Simulation summary

GGA-PBE predicts that CsLi2Cl3 (I4/mmm, no. 139) has a density of 2.80 g/cm³, an energy above competing phases of 23 meV/atom and a cohesive energy of 3.27 eV/atom. r²SCAN predicts that CaCoC (P42/mmc) has a volume of 16.4 Å³ per atom.